Computed values

Crystal & Space group & Functional & Result \\
\hline
CsCaNdBr₆ & P3̄1c & r²SCAN+rVV10 & cell volume per atom 40.8 Å³ per atom \\
CaY₂HfO₆ & R3 & r2SCAN & principal EFG component Vzz at the Ca site 2.18 ×10²¹ V/m²; electric field gradient asymmetry η at the calcium nucleus 0.00; Ca quadrupolar coupling magnitude 2.15 MHz; highest nuclear quadrupole resonance frequency of calcium 0.460 MHz; principal EFG component Vzz at the Hf site 7.81 ×10²¹ V/m²; electric field gradient asymmetry η at the hafnium nucleus 0.00 \\
NbV2P & Cmcm & r2SCAN & V–P nearest-neighbor distance 2.36 Å; Nb–P nearest-neighbor distance 2.58 Å \\
BaAg2Al & P63/mmc & r2SCAN & principal EFG component Vzz at the Ba site -12.4 ×10²¹ V/m²; electric field gradient asymmetry η at the barium nucleus 0.00; Ba quadrupolar coupling magnitude 71.0 MHz; highest nuclear quadrupole resonance frequency of barium 35.5 MHz; principal EFG component Vzz at the Ag site 12.7 ×10²¹ V/m²; electric field gradient asymmetry η at the silver nucleus 0.00 \\
MgHF & Pmn21 & r2SCAN & me*[100] 0.50 m_e; electron mass parallel to the b-axis 0.51 m_e; electron effective mass along c 1.1 m_e \\
CaPdSb & Pnma & r2SCAN & λ at the reflectance dip 670 nm; reflectance at the dip 23 % \\
SrAg₁₀Zn₂ & Fmmm & r2SCAN & stiffness coefficient c44 41.1 GPa; stiffness coefficient c55 16.1 GPa; stiffness coefficient c66 17.1 GPa \\
Li₄RaN₂ & I4₁/amd & r2SCAN & formation energy relative to the convex hull 16 meV atom⁻¹; atomisation energy per atom 2.90 eV/atom; crystal density 4.33 g/cm^3; ΔHf (incl. SOC) -0.425 eV/atom \\
Ti2Cu3Ga3 & Pmmm & r2SCAN & DOS at EF 0.60 per eV per atom \\
SrCuAs₂O₇ & P2₁/c & r2SCAN & hydrostatic pressure coefficient of the energy gap -4.5 meV/GPa; calculated volume deformation potential of the band gap aV 0.28 eV; calculated V(∂Eg^dir/∂V) 0.28 eV; relative change in magnetic moment per unit volumetric strain, (dM/M)/(dV/V) -0.01; B 62.7 GPa \\
C18H8Ag3N3O3 & C2/c & r²SCAN+rVV10 & formation energy 0.20 eV/atom \\
GaSn₄ & C2/m & r2SCAN & worst-axis ρ0λ 13.1 ×10⁻¹⁶ Ω m² \\